DFT results

At the DD-r²SCAN + one-dimensional multiphonon theory with HSE06 coupling level, P substituting for O (PO) in m-HfO₂ (on O bonded to 3 Hf at 2.08 Å on average, magnetization 0 μB per cell at charge +3 and 1 μB per cell at charge +2, not the lowest-energy form at charge +3) (remark: it has rearranged away from the named sites; one charge is never the lowest (negative U); one vibration describes it poorly; other routes probably dominate; depends on where the coupling is taken; such values missed their lab check badly, and real capture can be far faster) shows a direct non-radiative multiphonon capture cross-section for electrons at 300 K, defect initially in charge state +3 of 8.4e-21 cm². According to HISS + one-dimensional multiphonon theory with HSE06 coupling, an In-site vacancy (VIn) in cubic InP (space group F4̄3m) (spin state with total moment 1 μB for defect charge -2 and 0 μB for defect charge -3) (remark: from an extrapolated curve; other routes probably dominate; such values missed their lab check badly, and real capture can be far faster) has a direct MPE hole capture cross section at 300 K (initial charge -3) of 6.1e-22 cm². At the DD-r²SCAN + one-dimensional multiphonon theory with HSE06 coupling level, N at a substitutional site (NSi) in Si-I (spin state with total moment 1 μB for defect charge 0 and 0 μB for defect charge -1) (remark: from an extrapolated curve; other routes probably dominate; such values missed their lab check badly, and real capture can be far faster) shows a direct MPE hole capture cross section at 300 K (initial charge -1) of 9.1e-19 cm². At the DD-r²SCAN + one-dimensional multiphonon theory with HSE06 coupling level, Be on C's site in 4H-SiC (space group P63mc) (on the quasi-cubic site of C, net spin 0 μB at charge +4 and 1 μB at charge +3) (remark: it has rearranged away from the named sites; an unsure charge correction; the repulsion is overstated; such values missed their lab check badly, and real capture can be far faster) shows a direct MPE hole capture cross section at 300 K (initial charge +3) of 9.6e-22 cm². At the r²SCAN + one-dimensional multiphonon theory with HSE06 coupling level, a Zn-site vacancy (VZn) in InGaZnO₄ (space group P2/m) (cation-ordered structure, total magnetic moment 1 μB for q = -1 and 0 μB for q = -2) (remark: one charge is never the lowest (negative U); from an extrapolated curve; near or past the s-wave limit, so it only shows fast capture; such values missed their lab check badly, and real capture can be far faster) shows a direct MPE hole capture cross section at 300 K (initial charge -2) of 2.3e-13 cm². At the r²SCAN + one-dimensional multiphonon theory with HSE06 coupling level, Pt substituting for Si (PtSi) in beta-Si₃N₄ (spin state with total moment 0 μB for defect charge -2 and 1 μB for defect charge -3) (remark: the spin is unsure; one vibration describes it poorly; other routes probably dominate; such values missed their lab check badly, and real capture can be far faster) shows a direct MPE hole capture cross section at 300 K (initial charge -3) of 1.1e-21 cm². At the HSE06 + one-dimensional multiphonon theory level, an interstitial N atom (Nᵢ) in β-Ga₂O₃ (N↑ − N↓ equivalent to 2 μB at q = +1 and 1 μB at q = 0, higher-lying local minimum at q = +1) (remark: the host also self-traps holes; such values missed their lab check badly, and real capture can be far faster) shows a direct MPE hole capture cross section at 300 K (initial charge 0) of 4.7e-17 cm², a direct MPE hole capture cross section at 150 K (initial charge 0) of 3.5e-17 cm², a direct MPE hole capture cross section at 450 K (initial charge 0) of 7.2e-17 cm², a direct multiphonon hole capture coefficient at 300 K for the defect in charge state 0 of 2.8e-10 cm³/s and an activation energy of the hole capture cross section near 300 K for charge state 0 of 0.02 eV. At the HSE06 + one-dimensional multiphonon theory level, Ni at a substitutional site (NiC) in cubic diamond (C) (spin state with total moment 0 μB for defect charge +2 and 1 μB for defect charge +1) (remark: such values missed their lab check badly, and real capture can be far faster) shows a direct MPE hole capture cross section at 300 K (initial charge +1) of 4.4e-18 cm², a direct MPE hole capture cross section at 150 K (initial charge +1) of 6.2e-19 cm², a direct MPE hole capture cross section at 450 K (initial charge +1) of 9.7e-18 cm², a direct multiphonon hole capture coefficient at 300 K for the defect in charge state +1 of 6.5e-11 cm³/s and an activation energy of the hole capture cross section near 300 K for charge state +1 of 0.06 eV. According to HSE06 + one-dimensional multiphonon theory, Hg on Zr's site in monoclinic ZrO2 (space group P21/c) (net spin 0 μB at charge 0 and 1 μB at charge -1, in a metastable form at charge 0) (remark: a lower electronic state was found; one charge is never the lowest (negative U); the host also self-traps holes; near or past the s-wave limit, so it only shows fast capture; such values missed their lab check badly, and real capture can be far faster) has a direct MPE hole capture cross section at 300 K (initial charge -1) of 1.8e-14 cm², a direct MPE hole capture cross section at 150 K (initial charge -1) of 4e-14 cm², a direct MPE hole capture cross section at 450 K (initial charge -1) of 1e-14 cm², a direct multiphonon hole capture coefficient at 300 K for the defect in charge state -1 of 1.1e-07 cm³/s and an activation energy of the hole capture cross section near 300 K for charge state -1 of -0.03 eV. According to HSE06 + one-dimensional multiphonon theory, Pt substituting for Hf (PtHf) in HfZrO₄ (space group Pc) (N↑ − N↓ equivalent to 1 μB at q = -1 and 0 μB at q = -2, higher-lying local minimum at q = -2) (remark: one vibration describes it poorly; the host also self-traps holes; other routes probably dominate; depends on where the coupling is taken; such values missed their lab check badly, and real capture can be far faster) has a direct MPE hole capture cross section at 300 K (initial charge -2) of 3.4e-21 cm², a direct MPE hole capture cross section at 150 K (initial charge -2) of 1e-21 cm², a direct MPE hole capture cross section at 450 K (initial charge -2) of 1.8e-20 cm², a direct multiphonon hole capture coefficient at 300 K for the defect in charge state -2 of 2.5e-14 cm³/s and an activation energy of the hole capture cross section near 300 K for charge state -2 of 0.08 eV. At the HSE06 + one-dimensional multiphonon theory level, Re substituting for Si (ReSi) in zinc-blende SiGe (ordered-alloy cell, N↑ − N↓ equivalent to 2 μB with defect charge +1 and 1 μB with defect charge 0) (remark: other routes probably dominate; depends on where the coupling is taken; such values missed their lab check badly, and real capture can be far faster) shows a direct MPE hole capture cross section at 300 K (initial charge 0) of 3.3e-20 cm², a direct MPE hole capture cross section at 150 K (initial charge 0) of 5.8e-20 cm², a direct MPE hole capture cross section at 450 K (initial charge 0) of 2.2e-20 cm², a direct multiphonon hole capture coefficient at 300 K for the defect in charge state 0 of 5.6e-13 cm³/s and an activation energy of the hole capture cross section near 300 K for charge state 0 of -0.02 eV. According to HISS + one-dimensional multiphonon theory with HSE06 coupling, Si substituting for N (SiN) in wurtzite AlN (space group P6₃mc) (spin state with total moment 2 μB for defect charge +1 and 1 μB for defect charge 0) (remark: the carrier changes its orbital on the way; from an extrapolated curve; other routes probably dominate; depends on where the coupling is taken; such values missed their lab check badly, and real capture can be far faster) has a direct MPE hole capture cross section at 300 K (initial charge 0) of 3e-24 cm². At the DD-r²SCAN + one-dimensional multiphonon theory with HSE06 coupling level, interstitial H in Si2N2O (space group Cmc21) (net spin 1 μB at charge 0 and 0 μB at charge -1) (remark: one charge is never the lowest (negative U); one vibration describes it poorly; other routes probably dominate; near or past the s-wave limit, so it only shows fast capture; such values missed their lab check badly, and real capture can be far faster) shows a direct MPE hole capture cross section at 300 K (initial charge -1) of 4.4e-18 cm². According to HISS + one-dimensional multiphonon theory with HSE06 coupling, an interstitial H atom (Hᵢ) in HfSiO₄ (space group I4₁/amd) (spin state with total moment 1 μB for defect charge 0 and 0 μB for defect charge -1) (remark: one charge is never the lowest (negative U); one vibration describes it poorly; other routes probably dominate; such values missed their lab check badly, and real capture can be far faster) has a direct MPE hole capture cross section at 300 K (initial charge -1) of 1.7e-19 cm². According to HSE06 + one-dimensional multiphonon theory, a pair made of an interstitial H atom and C substituting for O (Hᵢ–C_O) in low quartz (SiO₂) (spin state with total moment 1 μB for defect charge 0 and 0 μB for defect charge -1) (remark: depends on where the coupling is taken; such values missed their lab check badly, and real capture can be far faster) has a direct non-radiative multiphonon capture cross-section for electrons at 300 K, defect initially in charge state 0 of 1.5e-19 cm², a direct non-radiative multiphonon capture cross-section for electrons at 150 K, defect initially in charge state 0 of 1e-19 cm², a direct non-radiative multiphonon capture cross-section for electrons at 450 K, defect initially in charge state 0 of 3.2e-19 cm², a direct multiphonon electron capture coefficient at 300 K for the defect in charge state 0 of 2.5e-12 cm³/s and a thermal activation energy of σ_n near 300 K, electron capture at q = 0 of 0.04 eV. According to HSE06 + one-dimensional multiphonon theory, a N-on-Ga antisite (NGa) in wurtzite GaN (space group P6₃mc) (spin state with total moment 1 μB for defect charge -1 and 2 μB for defect charge -2) (remark: the spin is unsure; such values missed their lab check badly, and real capture can be far faster) has a direct non-radiative multiphonon capture cross-section for electrons at 300 K, defect initially in charge state -1 of 1e-18 cm², a direct non-radiative multiphonon capture cross-section for electrons at 150 K, defect initially in charge state -1 of 3.4e-19 cm², a direct non-radiative multiphonon capture cross-section for electrons at 450 K, defect initially in charge state -1 of 1.7e-18 cm², a direct multiphonon electron capture coefficient at 300 K for the defect in charge state -1 of 2.7e-11 cm³/s and a thermal activation energy of σ_n near 300 K, electron capture at q = -1 of 0.04 eV.